{"formula": "C6H2F4O2", "sg": "P21/c", "case": "+3% biaxial strain in the (010) plane, other dimensions held", "xc": "r²SCAN+D3(BJ)", "remark": "doubtful", "hole mass (harmonic mean over directions) [m_e]": 7.793}
{"formula": "O7 P2 Si1", "sg": "P6_3/m", "case": "-2% biaxial strain in the (0001) plane", "xc": "WC", "hole mass (harmonic mean over directions) [m_e]": 1.843}
{"formula": "wurtzite AlP", "sg": "P63mc", "case": "-0.75% biaxial strain in the (0001) plane", "xc": "LDA", "hole mass (harmonic mean over directions) [m_e]": 0.440, "energy relative to the unstrained cell [meV/atom]": 1.521, "mean in-plane stress, positive in tension [GPa]": -1.544}
{"formula": "Mg4 O7 Zn3", "sg": "R-3m", "case": "-1% biaxial strain in the (0001) plane", "xc": "PBEsol", "hole mass (harmonic mean over directions) [m_e]": 1.175, "energy relative to the unstrained cell [meV/atom]": 2.372, "mean in-plane stress, positive in tension [GPa]": -3.758}
{"formula": "Al2SSe2", "sg": "Cc", "case": "+0.5% uniaxial strain along [001]", "xc": "r²SCAN", "hole mass (harmonic mean over directions) [m_e]": 1.648, "energy relative to the unstrained cell [meV/atom]": 0.133, "uniaxial stress, positive in tension [GPa]": 0.374}
{"formula": "Ca1 N1 Nb1 O2", "sg": "I4/mcm", "xc": "r²SCAN", "hole mass (harmonic mean over directions) [m_e]": 0.376}
{"formula": "Al5 As3 In1 P3", "sg": "P3m1", "case": "-0.75% uniaxial strain along [11-20]", "xc": "PBEsol", "hole mass (harmonic mean over directions) [m_e]": 0.282, "energy relative to the unstrained cell [meV/atom]": 0.432, "uniaxial stress, positive in tension [GPa]": -0.808}
{"formula": "scheelite-type CaSeO4", "xc": "PBEsol", "remark": "doubtful", "hole mass (harmonic mean over directions) [m_e]": 5.892}
{"formula": "Ge1 Hf1 O4", "sg": "Pmmn", "xc": "PBEsol", "hole mass (harmonic mean over directions) [m_e]": 1.570}
{"formula": "GaBN2", "sg": "Aem2", "case": "at 2 GPa", "xc": "rev-vdW-DF2", "hole mass (harmonic mean over directions) [m_e]": 1.134}
{"formula": "2H-MoTe2", "sg": "P63/mmc", "case": "+1.5% biaxial strain in the (11-20) plane", "xc": "HISS", "remark": "doubtful", "hole mass (harmonic mean over directions) [m_e]": 1.114}
{"formula": "Hg2 Mg1 Te6 Zn3", "sg": "Pmm2", "case": "at 2 GPa", "xc": "GLLB-SC", "hole mass (harmonic mean over directions) [m_e]": 0.216}